When a neutral interstitial hydrogen atom in ordered Ga₀.₅Al₀.₅As in Cm, monoclinic (relative to the pure elements, supercell of 32 atoms) is calculated with PET-OMAD-S (machine-learned potential), the energy of formation is 1.27 eV.
We ran PBEsol on a neutral native silicon interstitial in ordered Ge₀.₅Si₀.₅C in P3m1, trigonal (relative to the pure elements, supercell of 36 atoms) and found that its energy of formation is 9.38 eV.
We ran PBE on a neutral Cl-on-Li antisite in LiAgCl2 in P3m1 (36-atom cell, from the pure elements) and found that its energy of formation is 4.06 eV.
We ran TPSS on a neutral germanium-on-selenium antisite defect in SnGe₂SeTe₂ in P3m1, trigonal (relative to the pure elements, supercell of 24 atoms) (remark: doubtful: it includes the strain energy of another functional's geometry) and found that its energy of formation is 1.80 eV.
We ran PBE on a neutral missing zirconium atom (site 2 of 2) in Zr₃TaC₄ in R3̄m, rhombohedral (relative to the pure elements, supercell of 32 atoms) and found that its energy of formation is 8.70 eV.
We ran MACE-MPA-0+D3(BJ) (machine-learned potential) on a neutral gallium-on-arsenic antisite defect (next to 4 In) in ordered In₀.₅Ga₀.₅As in P3m1, trigonal (relative to the pure elements, supercell of 32 atoms) and found that its energy of formation is 1.19 eV.
We ran WC on a neutral missing arsenic atom (site 2 of 6) in InGaAlAs₃ in Pm, monoclinic (relative to the pure elements, supercell of 24 atoms) (remark: doubtful: it includes the strain energy of another functional's geometry) and found that its energy of formation is 2.91 eV.
When a neutral missing hafnium atom in HfPtS₂Se₂ in Pm, monoclinic (relative to the pure elements, supercell of 24 atoms) is calculated with r²SCAN+D3(BJ), the energy of formation is 8.19 eV.
When a neutral interstitial copper atom in ordered InTe₀.₂₅Se₀.₂₅S₀.₅ in P3m1, trigonal ((0001) biaxial strain ε = -1.5% (indexed on the ordered crystal's axes), 32 atoms per cell, elemental reference states) is calculated with PBE+D3(BJ), the energy of formation is 1.34 eV.
We ran r²SCAN on a neutral missing nitrogen atom (next to 1 Nb and 5 Ti) in Ti₄NbN₅ in C2/m, monoclinic (relative to the pure elements, supercell of 30 atoms) and found that its energy of formation is 2.84 eV.
When a neutral missing indium atom (site 3 of 3) in ordered In₀.₇₅Ga₀.₂₅As in P1, triclinic (relative to the pure elements, supercell of 32 atoms) is calculated with r²SCAN (remark: doubtful: it includes the strain energy of another functional's geometry), the energy of formation is 3.75 eV.
We ran PBEsol on a neutral tantalum-on-aluminum antisite defect (next to 8 Al, 3 Nb and 1 Ta) in ordered Ta₀.₅Nb₀.₅Al₃ in C2/m, monoclinic (relative to the pure elements, supercell of 24 atoms) and found that its energy of formation is 1.84 eV.
When a neutral missing hafnium atom (next to 6 C) in Hf₄C₃N in Pm3̄m, cubic (relative to the pure elements, supercell of 32 atoms) is calculated with revTPSS (remark: doubtful: it includes the strain energy of another functional's geometry), the energy of formation is 8.70 eV.
We ran SevenNet-l3i5 (machine-learned potential) on a neutral selenium-on-germanium antisite defect in a sheet of GeSe₂ (Ge-rich limit, 36-atom supercell) and found that its energy of formation is 1.57 eV.
We ran SevenNet-l3i5 (machine-learned potential) on a neutral germanium-on-silicon antisite defect in ordered Si₀.₅Ge₀.₂₅Sn₀.₂₅ in P4̄m2, tetragonal (relative to the pure elements, supercell of 32 atoms) and found that its energy of formation is -0.40 eV.
We ran r²SCAN on a neutral B vacancy (site 7 of 9) in B12P6As3BiSb2 in Pm (24-atom cell, from the pure elements) and found that its energy of formation is 0.84 eV.
We ran PBE on a neutral Rh vacancy in LiRh in P-6m2 (36-atom cell, Li-rich) (remark: doubtful: it includes the strain energy of another functional's geometry) and found that its energy of formation is 1.31 eV.
When a neutral germanium-on-tellurium antisite defect in rhombohedral GeTe (Te-rich limit, 32-atom supercell) is calculated with PBE, the energy of formation is 1.82 eV.
We ran r²SCAN on a neutral silicon-on-molybdenum antisite defect in ordered W₀.₅Mo₀.₅Si₂ in P4/mmm, tetragonal (relative to the pure elements, supercell of 24 atoms) (remark: doubtful: it includes the strain energy of another functional's geometry) and found that its energy of formation is 6.01 eV.
We ran PBE on a neutral H interstitial in hexagonal diamond Si in P63/mmc (36-atom cell, from the pure elements) and found that its energy of formation is 1.52 eV.
We ran PBE on a neutral missing molybdenum atom in KAlMo₂O₈ in P3̄m1, trigonal (relative to the pure elements, supercell of 36 atoms) and found that its energy of formation is 12.10 eV.
We ran SevenNet-0 (machine-learned potential) on a neutral missing platinum atom in orthorhombic PtSi (Pt-rich limit, 32-atom supercell) and found that its energy of formation is 1.45 eV.
When a neutral missing niobium atom in Hf₃Nb₂CN₄ in R3̄m, rhombohedral (relative to the pure elements, supercell of 40 atoms) is calculated with PET-OMat-S (machine-learned potential), the energy of formation is 1.99 eV.
We ran PBE on a neutral missing nitrogen atom in TiN (Ti-rich limit, 32-atom supercell) (remark: doubtful) and found that its energy of formation is -0.92 eV.